Computed values

* (112̄0) SrY₂S₃ surface in P3̄m1, trigonal, 7.9 Å film: DFT (r2SCAN) surface energy 1.08 J/m2
* (110) MnCoPtAl surface in F4̄3m, cubic, 8.4 Å film: DFT-PBEsol surface energy 2.14 J/m2
* ScCrAs2 in R-3m, (11-20) surface, 3.8 Å film: hybrid DFT (HSE06) (remark: doubtful: it includes the strain energy of another functional's geometry) surface energy 1.21 J/m2
* (001) NbCoSi surface in P4/nmm, tetragonal, 12.3 Å film: hybrid DFT (HSE06) (remark: doubtful: it includes the strain energy of another functional's geometry) surface energy 2.70 J/m2
* (010) WPt₃Ni surface in C2/c, monoclinic, 13.7 Å film: DFT-PBEsol surface energy 2.57 J/m2
* (101̄0) Cr₃Fe₃GeAs₂ surface in P6̄2m, hexagonal, 5.1 Å film: PET-OMat-S (machine-learned potential) surface energy 1.65 J/m2
* marrite (AgPbAsS₃), (001) surface plane, 7.3 Å film: MACE-MPA-0 (machine-learned potential) surface energy 0.19 J/m2
* (100) IrB surface in P4/nmm, tetragonal, 12.8 Å film: DFT-PBEsol surface energy 2.64 J/m2
* (112̄0) PtAu₃ surface in R3̄m, rhombohedral, 5.7 Å film: hybrid DFT (HSE06) (remark: doubtful: it includes the strain energy of another functional's geometry) surface energy 1.30 J/m2
* (110) V₄W₃Mn surface in P4/mmm, tetragonal, 10.6 Å film: DFT (r2SCAN) surface energy 3.15 J/m2
* (001) Tl₂HgBr₄ surface in C2/m, monoclinic, 14.8 Å film: DFT (r2SCAN) surface energy 0.07 J/m2
* (110) Ca₂MgPAs surface in Cmc2₁, orthorhombic, 12.2 Å film: DFT (r2SCAN) surface energy 1.14 J/m2
* (110) PtAl₃ surface in Pnma, orthorhombic, 7.6 Å film: DFT (LDA) (remark: doubtful: it includes the strain energy of another functional's geometry) surface energy 1.37 J/m2
* ScPdIn2 in Cmcm, (001) surface, 7.3 Å film: MACE-MPA-0 (machine-learned potential) surface energy 1.03 J/m2
* (110) TaNi₅ surface in C2/m, monoclinic, 12.8 Å film: EAM (force field) surface energy 2.10 J/m2
* (100) MgZrRh surface in P4/nmm, tetragonal, 13.0 Å film: DFT (LDA) (remark: doubtful: it includes the strain energy of another functional's geometry) surface energy 2.20 J/m2